First-principles data

We ran PBEsol+SOC on the (010) surface of CoCuInBi [Pmc21] (5.5 Å film) and found that its work function Φ is 4.34 eV.

We ran optB88-vdW on InCu3Ag2 (010) [Cm, No. 8] (6.1 Å thick film) and found that its work function Φ is 4.23 eV.

We ran DFT (r2SCAN) on a (100) slab of GaAuMg6 (~7 Å slab cut parallel to the {110} planes of the tetragonal parent structure) and found that its work function Φ is 3.87 eV.

We ran DFT (PBEsol) on the (100) surface of Au4GaSnSb2 [I4/mmm] (11.2 Å film) and found that its work function Φ is 4.51 eV.

We ran DFT (r2SCAN) on PdZr2H2 (100) [I4/mmm, No. 139] (4.7 Å thick film) and found that its work function Φ is 3.97 eV.

We ran DFT (PBEsol) on NbHf2Ge (110) [P4/mmm, No. 123] (9.8 Å thick film) and found that its work function Φ is 4.39 eV.

We ran DFT (r2SCAN) on the (311) surface plane of awaruite (FeNi3) (5.3 Å thick film) and found that its work function Φ is 4.37 eV.

We ran hybrid DFT (HSE06) on SnIn3 (111) [Pm-3m, No. 221] (8.1 Å thick film) (remark: doubtful) and found that its work function Φ is 3.93 eV.